Calculated properties

According to r2SCAN with spin–orbit coupling, PdTeI2 (space group P-1) (remark: The undoped crystal's own electrons and holes change the coefficient by 10 μV/K or more up to 10¹⁸ per cm³ at 300 K, up to 10²⁰ at 600 K and up to 10²⁰ at 900 K, and the second set's often at heavier doping and lower temperature too. Those values, of which some even have their sign reversed, hang on the gap, and on giving electrons and holes the same relaxation time. r2SCAN usually makes a gap too narrow. HSE06 gives these bands a gap of 0.49 eV) has a largest principal value of the undoped σ/τ tensor at 300 K of 0.082 ×10¹⁸ per Ω m s, a largest principal value of the undoped σ/τ tensor at 600 K of 1.4 ×10¹⁸ per Ω m s, a largest principal value of the undoped σ/τ tensor at 900 K of 4.8 ×10¹⁸ per Ω m s, an undoped σ/τ along the second-best conducting axis at 300 K of 0.045 ×10¹⁸ per Ω m s, an undoped σ/τ along the second-best conducting axis at 600 K of 0.67 ×10¹⁸ per Ω m s and an undoped σ/τ along the second-best conducting axis at 900 K of 2.2 ×10¹⁸ per Ω m s.